crystal; symmetry; case; functional; work function [eV]
MoPt2-type Pt₂W; -; (110)-oriented surface; DFT (PBEsol); 5.38
SmOsGe; I4/mmm; (001) surface; r2SCAN meta-GGA; 2.83
Th2C; P-3m1; (0001) surface; r2SCAN meta-GGA; 3.39
ScNi; Pnma; (211) surface, no spin; r2SCAN meta-GGA; 3.46
ZrPt5Al; P4/mmm; (111) surface; DFT (PBEsol); 4.93
AgCo₃O₆; Cmcm, orthorhombic; (001)-oriented surface; r2SCAN meta-GGA; 4.62
niobium sesquioxide (Nb₂O₃); P4/mmm, tetragonal; (001)-oriented surface; r2SCAN meta-GGA; 5.46
BaAu3Ga4; P4/mmm; (101) surface; r2SCAN meta-GGA; 3.01
GaIr₂; P4/mmm, tetragonal; (101)-oriented surface; r2SCAN meta-GGA; 4.90
AsTc₂V; Fm3̄m, cubic; (221)-oriented surface; r²SCAN+rVV10; 4.43
N₃TaTi₂; C2/m, monoclinic; (101̄)-oriented surface; r2SCAN meta-GGA; 2.85
CsCl-type HfRh; -; (211)-oriented surface; r2SCAN meta-GGA; 3.80
AlGeSe4; I-42m; (001) surface; r²SCAN+rVV10; 5.70
NiSi₃Y; Cmmm, orthorhombic; (131)-oriented surface, treated as non-magnetic; r2SCAN meta-GGA; 4.00
HfWC2; P63/mmc; (10-10) surface; r2SCAN meta-GGA; 3.93
B₂C₂La; P4/mbm, tetragonal; (112)-oriented surface; r2SCAN meta-GGA; 2.14